DFT results

## PbBi2Te2Se2 [P2/m]
r2SCAN+rVV10 results
mean electron effective mass: 0.25 electron masses

## Cd1 Se2 Te1 Zn2 [Cm, no. 8]
DSH+SOC results
computed widest gap near the Fermi level: 2.096 eV
computed gap between filled and empty levels: 2.096 eV

## Ir1 Ni1 Si1 [P4/nmm, no. 129]
DFT (LDA) results
density of states within about 0.2 eV of the Fermi level: 0.783 states/eV per atom

## Ga1 In3 Se4 [Cm, no. 8]
r2SCAN+D3(BJ) results
lattice constant a: 34.21 Å
lattice constant b: 3.948 Å
lattice constant c: 6.855 Å
density: 5.343 g/cm³
mean distance to the nearest neighbour: 2.570 Å
β of the conventional cell: 101.4 °

## Fe1 Rh1 Ti4 [P4/mmm, no. 123]
DFT (r2SCAN) results
volume: 14.6 Å³ per atom

## Cr1 Ga2 Sb2 [Ibam, no. 72]
hybrid DFT (HSE06) results
computed band gap: 0.00 eV

## Ni3B [Cmcm]
HSEsol results
computed band gap: 0.00 eV
expt.: Ni3B (Pnma): band gap 0 eV (a metal, no gap)

## ScRhCoIn [F-43m], (110) surface, 8.8 Å film
r2SCAN+rVV10 results
work function: 4.26 eV

## Ga2 O9 Sr3 Ta1 [P3̄m1, no. 164], germanium incorporated on the gallium sublattice (Ge_Ga), substitution level 1/4
SCAN+rVV10 results
remark: doubtful: it includes the strain energy of another functional's geometry
substitution energy: -1.53 eV

## Cu7 Pt5 [Cmmm, no. 65]
DFT (r2SCAN) results
formation energy: -0.11 eV per atom

## Pd3 Ta2 (110) [I4/mmm, no. 139], 7.9 Å thick film
DFT (PBEsol) results
density of states within about 0.2 eV of the Fermi level: 0.985 states/eV per atom

## Ti6PtTe2 [P-62m], neutral Pt-on-Te antisite, 27-atom cell, from the pure elements
r2SCAN+SOC results
remark: doubtful: it includes the strain energy of another functional's geometry
formation energy: -0.15 eV

## Co5 Sc1 Zr4 (110) [P4/mmm, no. 123], 8.9 Å thick film
DFT (PBEsol) results
work function: 3.85 eV

## Sc3RuGa2Zn3 [P-62m]
SG4 results
density of states within about 0.4 eV of the Fermi level: 0.781 states/eV per atom

## N2 Sc1 Ta1 (112̄0) [P6₃/mmc, no. 194], 6.1 Å thick film
DFT (PBEsol) results
surface energy: 3.11 J/m²

## CuCdHgAlSe4 [I-4]
DFT (PBEsol) results
elastic Debye temperature: 211.9 K

## Nb8ReN9 [Cm], middle pair
DFT (PBEsol) results
density of states within about 0.4 eV of the Fermi level: 0.268 states/eV per atom

## Cd1 S5 Se1 Zn5 [Cm, no. 8], chlorine incorporated on the sulfur sublattice (Cl_S) (site 1 of 5), substitution level 1/15
DFT (PBEsol) results
substitution energy: 0.97 eV

## η-manganese(II) nitride
PET-OMat-S (machine-learned potential) results
remark: not the ground state
formation energy: -0.31 eV per atom
expt.: formation enthalpy -191.6 kJ/mol (η, 298 K)

## Cu2MoBr6, Cl substituting for Br in a sheet, 1 in 24
hybrid DFT (HSE06) results
substitution energy: -0.32 eV

## Co1 Ge1 Ni6 [Cm, no. 8], near pair
DFT (r2SCAN) results
density of states within about 0.4 eV of the Fermi level: 0.970 states/eV per atom
spin polarisation near the Fermi level: -62.10 %
net spin moment of the cell: 10.53 μB
largest spin moment on one atom: 2.104 μB
interaction energy of the pair (negative for attraction): 0.152 eV

## Co2 Fe2 Pd1 (101) [I4/mmm, no. 139], 10.9 Å thick film
optB88-vdW results
net magnetic moment: 1.83 μB per atom

## Co1 Mn1 (100) [Pmma, no. 51], 7.8 Å thick film
hybrid DFT (HSE06) results
computed band gap: 0.00 eV

## Al1 P2 Pt10 Ti1 [I4/mmm, no. 139]
DFT (PBEsol) results
formation energy: -0.68 eV per atom